Calculated properties

DFT-HSE06 run on CsAuZnSe2 (space group Cmme) finished: volume per atom = 30 Å3/atom
DFT-r2SCAN run on In2Cr5Ti (space group P-4m2, no. 115) (remark: doubtful) finished: density of electronic states g(E) within roughly 0.2 eV on either side of the Fermi level = 0.718 states/eV per atom
PET-MAD-S 1.6 (machine-learned potential) run on AuPd2W (space group R-3m, no. 166) finished: G_Hill = 49.42 GPa, Hill-averaged Young's modulus = 135.0 GPa, C11 = 268.8 GPa, C12 = 166.0 GPa, C13 = 92.69 GPa, C33 = 278.9 GPa
MACE-MPA-0 (machine-learned potential) run on In3P2As (space group I-4m2, no. 119) finished: ΔEf = -0.2 eV per atom
PET-OMat-S (machine-learned potential) run on TiW2TaC4 (space group P2/m) finished: volume per atom = 11 Å3/atom
DFT (LDA) run on Al2TiCa3O9 (space group P-3m1, no. 164) finished: density of electronic states g(E) within roughly 0.4 eV on either side of the Fermi level = 0.469 states/eV per atom
DFT (LDA) run on TiPdGe (space group F-43m) finished: CBM effective mass = 1.17 m0
SCAN run on Al3Au2IrHf3 (space group P-62m, no. 189), at 4 GPa finished: density of electronic states g(E) within roughly 0.2 eV on either side of the Fermi level = 0.434 states/eV per atom
SCAN+rVV10 run on Ag2SiTe3 (space group Imm2, no. 44), +1.5% [100] uniaxial strain finished: calculated electronic band gap = 0.0 eV
mBEEF run on NpOI (space group P4/nmm) finished: maximum spin magnetic moment on a single atom = 3.976 μ_B
DFT-PBEsol run on AlNi4W (space group F-43m, no. 216), lattice fixed to that of WMn4Al (remark: doubtful) finished: maximum spin magnetic moment on a single atom = 0.121 μ_B
DFT-HSE06 run on Sc2Cu2Al (space group Immm) finished: volume per atom = 17 Å3/atom
N12-SX run on CsCl-type HfNi (remark: doubtful: it includes the strain energy of another functional's geometry) finished: relative energy vs. the P31m polymorph = 22.29 meV/atom
DFT-PBEsol run on Zn3PbS4 (space group R3m, no. 160), lattice fixed to that of PbZn3Se4 finished: CBM effective mass = 0.82 m0
MACE-MPA-0 (machine-learned potential) run on Mg3AgFe2 (space group P4/mmm, no. 123) (remark: without LO-TO splitting) finished: ω_max(Γ) = 241 1/cm
DFT-r2SCAN run on W6Nb7O30 (space group P3, no. 143) (remark: doubtful: the result may have an error that comes from the set-up or the analysis) finished: mean radius of the first coordination shell around the niobium site = 2.012 angstrom
r²SCAN-L run on LaN2 (space group Fm-3m, no. 225) finished: density of electronic states g(E) within roughly 0.2 eV on either side of the Fermi level = 1.484 states/eV per atom, Fermi velocity averaged over the Fermi surface = 2.844 10⁵ m/s
r²SCAN+D3(BJ) run on Bi2Te3 (space group P-3m1, no. 164), +2% (0001) biaxial strain finished: harmonic mean of the directional hole effective masses = 0.291 m0, strain energy Es = 5.766 meV/atom, avg. in-plane stress (+ = tension) = 1.280 GPa; vs measured: unstrained Bi2Te3 (R-3m): hole mass = 0.21 m_e (300 K)
PBEsol+SOC run on Co4EuAs3 (space group P4/mmm, no. 123), lattice fixed to that of EuCo4P3 finished: net spin moment = 0.9 μ_B/atom
DFT-PBEsol run on Cs4Pb2Cl4IBr3 (space group Amm2) finished: ΔEf = -1.6 eV per atom
DFT-r2SCAN run on TaZr5Ge4 (space group P4/m, no. 83), +1% (001) biaxial strain finished: strain energy Es = 3.233 meV/atom, avg. in-plane stress (+ = tension) = 2.649 GPa
HISS+SOC run on CoIr2Zr (space group P4/mmm, no. 123), -3.6% (100) biaxial strain finished: volume per atom = 14 Å3/atom
HSE12s run on ZnAuLa2Si2 (space group P-6m2, no. 187) finished: calculated electronic band gap = 0.0 eV
DFT-PBEsol run on MgZn5Se2Te4 (space group P3m1) finished: wavenumber of the lowest-lying optical phonon at the Brillouin zone centre (negative if imaginary) = 22.45 1/cm